Simulation summary

Within r2SCAN, the complex formed by Hf at the Ga position and a vacant Ga site in monoclinic gallium sesquioxide (Ga sites: CN = 4 to O, d<sub>avg</sub> = 1.84 Å, and CN = 4 to O, d<sub>avg</sub> = 1.84 Å, M = 1 μB (q = -1), 0 μB (q = -2), metastable at q = -2) (remark: it has rearranged away from the named sites; one charge is never the lowest (negative U)) is found to have a mass-weighted lattice relaxation ΔQ between the -1 and -2 charge states of 2.54 amu^½ Å and a max. atomic displacement, -1/-2 of 0.17 Å. Within r2SCAN, the complex formed by B at the Si position and P at the Si position in 3C-carborundum (3C polytype, charge 0, Cs symmetry, atom: the defect's P, with 4 C as neighbours) is found to have an Einstein frequency along the stiffest axis (all other atoms fixed) of 514 cm^-1, an Einstein-oscillator wavenumber ν̃_E for one atom vibrating along its second-stiffest axis in an otherwise rigid lattice of 513 cm^-1 and a ν̃_E (softest axis, all other atoms fixed) of 499 cm^-1. monolayer CuLaP<sub>2</sub>Se<sub>6</sub> with a CuInP<sub>2</sub>S<sub>6</sub>-type structure (dipole-up state, relaxation started from a polar geometry) was studied in PBEsol with spin-orbit coupling (remark: not checked against measurements; another form is lower than the polar one), where its valence band maximum at the Γ point with respect to the top-surface vacuum level equals -5.626 eV and its conduction band edge at K with respect to the vacuum level above the slab equals -4.183 eV. Within transition-state theory on HSE06-D3(BJ)//r²SCAN+rVV10, the reaction AlCl3(g) → AlCl2* + Cl* (dissociative adsorption; AlCl2 goes to the N rest atom and Cl to the In adatom) at an adatom and the nearest rest atom (bare In and bare N) on clean InN(000-1)-(2×2) with In adatoms (1.30 nm² supercell) (remark: r2SCAN+rVV10 missed its lab check on barriers; the saddle may be that of another motion) is found to have a log10 of the rate constant in s⁻¹ from the adsorbed state at 400 °C of 8.5, a log10 of the rate constant in s⁻¹ from the adsorbed state at 550 °C of 9.4 and a log10 of the rate constant in s⁻¹ from the adsorbed state at 700 °C of 10.0. Within HSE06 on r²SCAN geometries, a Zn atom (bonded to 4 O and 1 H; to 5 O without the defect; 2.24 Å from the defect) at an O vacancy with one H 2.0 Å away (charge -1; as H on metal; the missing O was bonded to 3 In and 1 Ga; the metals nearest to the vacant site are Ga at 1.8 Å, In at 1.8 Å, In at 2.2 Å, In at 2.4 Å and Ga at 3.8 Å) in amorphous In-Ga-Zn oxide (In:Ga:Zn = 3:2:1) (remark: such values missed their lab check; a learned potential made the glass; it may ionize in a larger cell; metals trap two of the electrons, and in HSE06 such forms are almost never as stable as charge +1) is found to have a ⁶⁷Zn quadrupole coupling constant (C_Q) of -25.8 MHz. The band of the bend of CH bonded to two C and Ru (the 2nd highest in wavenumber of 5 such; one mode per cell) at the reacting site before the step O-Ru(C5H5)* + HCOOH → O-Ru(O2CH)* + CpH (earlier: RuCp2 binds at O-H and loses Cp as CpH) on α-cristobalite SiO<sub>2</sub>(101) slab bearing 4.9 single silanols (≡Si-OH) per square nanometer of surface (1.6 nm² surface cell) was studied in PBEsol (remark: not checked against measurements), where its IR band intensity per simulation cell (electric field along the surface normal) equals 0.0 km/mol. InGaZnO<sub>4</sub> in the R3m structure with 11.1% Mn occupancy of the Ga positions (dopant density 1.4×10²¹ cm⁻³) (non-SOC calculation, crystal with distinct Ga and Zn layers, ordered array of charge-neutral dopants, undoped lattice constants from r2SCAN) was studied in HSE06 on r²SCAN geometries (remark: not checked against measurements), where its conduction electron group velocity as a fraction of the undoped band's at the filling level for one electron per dopant atom, corrected for folding by the dopant superlattice equals 0.98, its Bloch character of the unfolded conduction band at the filling level for one electron per dopant atom equals 96 %, its Mn-derived fraction of the conduction band (CB) at the nominal Fermi level for one electron per impurity equals 1.9 % and its wavefunction weight of the undoped conduction band on the replaced atom, at the nominal Fermi level for one electron per impurity atom equals 1.8 %. Within r2SCAN, an In atom (bonded to 5 O; 3.59 Å from the defect) at an O vacancy holding two H (charge 0; as two H on metals; the missing O was bonded to 2 Ga and 1 Zn; nearest metals Ga at 1.7 Å, Zn at 2.6 Å, Ga at 2.6 Å, Ga at 3.1 Å and Ga at 3.1 Å) in non-crystalline In–Ga–Zn oxide with [In]:[Ga]:[Zn] = 1:2:1 (remark: not checked against measurements; a learned potential made the glass; includes a lasting rearrangement of the glass; with the core hole its sign may differ) is found to have an In 1s binding energy shift in the initial-state approximation, relative to the In mean in the pristine film of -0.36 eV and an initial-state ΔBE(In 1s) vs. the same atom without the defect of 0.06 eV. Within LAK on r²SCAN geometries, an O atom (bonded to 2 In and 1 Ga; 3.25 Å from the defect) at an O vacancy (charge +2; the missing O was bonded to 3 In; nearest metals In at 2.3 Å, In at 2.6 Å, Ga at 2.9 Å, In at 3.3 Å and Ga at 3.4 Å) in amorphous In-Ga oxide (In:Ga = 2:1) (remark: such values missed their lab check; a learned potential made the glass; the sign means little, as η is near 1) is found to have a nuclear quadrupole coupling constant C_Q of ¹⁷O of -4.73 MHz. K at the Si position in Ni<sub>3</sub>Si (trinickel silicide) (Pm-3m) was studied in r2SCAN, where its partial charge on potassium from Bader analysis equals 0.49 e, its local magnetic moment on K equals 0.01 μ_B, its trace of the relaxation volume tensor equals 13.4 Å3 and its closest K-Ni contact equals 2.62 Å. Within RPBE//rev-vdW-DF2, the reaction Ti(N(CH3)2)2(NH2)(Cp)* → Ti(HN(CH3)2)(N(CH3)2)Cp(NH)* on N/Ti-terminated TiN(100) (remark: this method puts whole depositions too far uphill) is found to have a surface reaction energy ΔE, each adsorbate in its own cell of 0.27 eV. The oxygen recoil atom in InGaZnO<sub>4</sub> (indium gallium zinc oxide) (layered, Ga/Zn-ordered structure, axes b < a < c, bonded to 3 In and 1 Zn, 182-atom cell at 0 K, kicked about 3° off [001], 60° from pointing at a bonded neighbour, on a line that passes 1.7 Å from the Zn atom 4.1 Å ahead) was studied in r²SCAN molecular dynamics (remark: this method missed its lab check in oxides; may be off, as a trajectory didn't conserve energy well; from the kinematics of one head-on collision with a free atom), where its minimum incident H ion energy to transfer the threshold displacement energy (any surviving defect) equals 61.4 eV, its minimum incident He ion energy to transfer the threshold displacement energy (any surviving defect) equals 21.4 eV, its minimum incident B ion energy to transfer the threshold displacement energy (any surviving defect) equals 14.2 eV, its minimum incident F ion energy to transfer the threshold displacement energy (any surviving defect) equals 13.8 eV, its minimum incident Ar ion energy to transfer the threshold displacement energy (any surviving defect) equals 16.8 eV and its minimum incident As ion energy to transfer the threshold displacement energy (any surviving defect) equals 23.6 eV. Within r2SCAN, Se on Nb's site at the coherent twin boundary on (112) in Nb (Im-3m) (after sliding sideways from the ideal structure) is found to have a selenium Bader net charge at the nearest site to the fault plane of -1.18 e, a d<sub>min</sub>(Se–X) at the site nearest the fault plane, X = any neighboring atom of 2.788 Å, a Bader charge of Se far from the fault of -1.18 e, a nearest-neighbor distance of Se far from the fault of 2.855 Å and a ΔV<sub>rel</sub> at a site remote from the fault plane of -2.9 Å3. The complex formed by a substitutional Bi impurity and a substitutional C impurity in elemental silicon-I (charge 0, spin 1/2, about C3v symmetry, nucleus: Bi with 1 C at 2.60 Å and 3 Si at 2.65 Å, part of the defect, 2.6 Å from the atom with the most spin) was studied in r²SCAN on HSE06 geometries, where its integrated spin magnetization in the atom's Voronoi volume equals 0.064 electrons. Within harmonic transition-state theory on optB88-vdW//rev-vdW-DF2, the Si<sub>3</sub>H<sub>8</sub>* → SiH<sub>3</sub>SiHSiH<sub>3</sub>* + H* step on a NiSi(111) slab with Ni/Si termination and 1.9 acac per nm² already adsorbed (1.54 nm² cell, acac: acetylacetonate) (remark: the same calculation in rev-vdW-DF2 missed its lab check on clean surfaces' barriers) is found to have a log10 of the site-normalized backward rate constant in s⁻¹ at unit coverages, 300 °C of 4.1. Sc on Be's site in wurtzite BeO (P63mc) was studied in r2SCAN, where its d<sub>NN</sub>(Sc–O) at q = -2 equals 2.00 Å, its distance of the Sc atom from the lattice site, charge -2 equals 0.48 Å, its d<sub>NN</sub>(Sc–O) at q = -3 equals 1.98 Å and its distance of the Sc atom from the lattice site, charge -3 equals 0.49 Å. the elementary step Hf(NH)F* → HfNF* + H* at the Hf/N-terminated (100) surface of HfN was studied in harmonic transition-state theory on RPBE//rev-vdW-DF2 (remark: the barrier may be too low, as DFT didn't follow the whole path), where its log10 of the forward rate constant in s⁻¹ at 200 °C equals 1.1, its log10 of the forward rate constant in s⁻¹ at 300 °C equals 3.1, its log10 of the forward rate constant in s⁻¹ at 400 °C equals 4.6 and its log10 of the site-normalized backward rate constant in s⁻¹ at unit coverages, 300 °C equals 4.9. Within r²SCAN+rVV10, the band of the Hf-N stretch of NH bonded to Hf and N (mixed with the rock of NH2 bonded to Hf and Si; one mode per cell) at the reacting site after the step N-HfCl3* + N2H4 → N-HfCl2(NHNH2)* + HCl (earlier: HfCl4 binds at N-H and loses Cl as HCl) on β-Si<sub>3</sub>N<sub>4</sub>(0001) covered with NH<sub>2</sub> (6.0 nm⁻²) and NH (6.0 nm⁻²) (1.5 nm² surface cell) (remark: the product may have lower forms; less sure, as it couples to atoms that were held) is found to have a relative weight of the specified vibration in the band of 42 %. An O atom (neighbours Ga at 1.84 Å (which has 4 O), Ga at 1.88 Å (3 O), Ga at 1.92 Å (4 O); 3.19 Å from the defect) at an O vacancy holding one H (charge 0; as H on metal; the missing O was bonded to 1 Ga and 2 Zn; nearest metals Zn at 1.2 Å, Ga at 1.7 Å, Zn at 2.5 Å, Zn at 3.3 Å and Ga at 3.4 Å) in amorphous Ga-Zn oxide (Ga:Zn = 1:2) was studied in LAK on r²SCAN geometries (remark: not checked against measurements; a learned potential made the glass; it may ionize in a larger cell; this form is never the stable one in HSE06), where its ¹⁷O Fermi contact term equals -36.0 MHz, its ¹⁷O HFC tensor principal value of least magnitude equals -28.3 MHz, its ¹⁷O HFC tensor principal value of intermediate magnitude equals -28.4 MHz and its ¹⁷O HFC tensor principal value of greatest magnitude equals -51.2 MHz. Within a mean-field microkinetic model on r²SCAN+rVV10//rev-vdW-DF2 (worse than guessing on published processes), thermal ALD of ZrAl3 on Al-terminated D023-ZrAl3(110) from Zr(N(CH3)2)4, then Al(CH3CH(CH2)CH3)3 (doses: 10 Pa for 2 s then 100 Pa for 10 s, with 5 s purges) (remark: this model missed its lab check; growth from the precursor alone may be false; the model has no sink for the precursor's carbon, so any that stays limits growth; saturation is unsure, as dense layers rebuild the surface; the cycles deposit an excess of the co-reactant's metal, off the film's composition, with solid AlN favoured; the co-reactant alone keeps depositing its own metal; not yet steady) is found to have a net per-cycle Al growth at 300 °C of 87000 atoms/nm² and a net per-cycle Zr growth at 300 °C of 0.89 atoms/nm². Within HSE06, F on O's site next to interstitial H in ZrSiO4 (I41/amd) (charge -1, spin 1/2, about C1 symmetry, nucleus: O with 1 Si at 1.61 Å and 2 Zr at 2.19 Å, 2.19 Å from the atom with the most spin, the higher in isotropic coupling's size of 2 such) is found to have an oxygen-17 hyperfine interaction tensor eigenvalue closest to zero of 1.83 MHz, a ¹⁷O HFC principal value A<sub>ii</sub> (second largest in magnitude) of 6.10 MHz, an oxygen-17 hyperfine interaction tensor eigenvalue farthest from zero of 6.70 MHz and a core-polarization contribution to the ¹⁷O isotropic hyperfine coupling constant of 0.43 MHz. An ordered monolayer of the alkyne C8H6 (R-C≡CH → RCC* + ½ H2, R = phenyl) on bare Ag(111) surface was studied in BEEF-vdW on rev-vdW-DF2 geometries (remark: this kind of calculation missed its lab check), where its packing density with the lowest energy per molecule among 3.47, 3.97 and 4.63 equals 4.63 molecules/nm². the reaction of W(CH<sub>3</sub>)<sub>4</sub>(NH<sub>2</sub>)<sub>2</sub> with NH<sub>3</sub> to form W(CH<sub>3</sub>)<sub>3</sub>(NH<sub>2</sub>)<sub>3</sub> and CH<sub>4</sub> in the gas phase was studied in r²SCAN-D4//ωB97X-D3(BJ) (remark: the same calculation in ωB97M-V missed its lab check on activation energies), where its enthalpy of activation at 298 K (singlet pathway, from separated reactants) equals 48.4 kJ mol⁻¹. the reaction AlH(CH3)2* → AlH(CH3)* + CH3* on Al-terminated γ-TiAl(110) precovered with 3.7 CH3CH(CH3)O per nm² (supercell area of 1.37 nm²) was studied in RPBE//rev-vdW-DF2 (remark: the layer rearranges into a higher form than its reference, and a lower one may exist; the search may have missed a lower arrangement of the layer; the barrier may be far too high, as the top wasn't joined to the reactant; no saddle, as the path falls straight to the products; further bonds break past the saddle), where its highest energy on the proposed pathway, referenced to products adsorbed on separate slabs equals 1.43 eV.